Calculated properties

- Hf2TiSnO8 (Immm): optB88-vdW (remark: doubtful: it includes the strain energy of another functional's geometry) ΔEf -3.21 eV/atom
- PdPt5Ge3 (Amm2): PET-OMAD-S (machine-learned potential) ΔEf -0.41 eV/atom
- CoWP (Pnma): PBEsol (remark: doubtful: it includes the strain energy of another functional's geometry) ΔEf -0.54 eV/atom
- MgZn2Si3N6 (P31m): WC ΔEf -0.87 eV/atom
- ScGaN2 (Pmmn): PBE ΔEf -0.92 eV/atom
- Fe2CoNiB4 (Pm): PBEsol ΔEf -0.43 eV/atom
- AlB4N5 (R3m): TPSS (remark: doubtful: it includes the strain energy of another functional's geometry) ΔEf -1.01 eV/atom
- Co2C (Pnnm): LDA ΔEf -0.04 eV/atom; vs experiment: formation enthalpy 16.7 kJ/mol (298 K)
- Ag3Cu3In2 (Pmm2): PET-OMat-S (machine-learned potential) (remark: doubtful: it relaxed to a cell whose proportions differ from the given one's by over 8%) ΔEf 0.15 eV/atom
- NiAs2 (C2/c): PBEsol ΔEf -0.16 eV/atom
- LiCd5Ag6Sn4 (Fmm2): PBE ΔEf -0.02 eV/atom
- Ti5AlI2 (I4/mmm), two-dimensional structure, thickness 1 layer: LDA (remark: doubtful: it includes the strain energy of another functional's geometry) ΔEf -0.49 eV/atom
- AgInCuSn (Pmn21): PBEsol ΔEf 0.07 eV/atom
- TaNbAs2O10 (P4mm): PBE ΔEf -1.92 eV/atom
- CoCuAl3 (P3m1): SevenNet-l3i5 (machine-learned potential) ΔEf -0.44 eV/atom
- Mo2CSi (Pmn21): r²SCAN ΔEf -0.10 eV/atom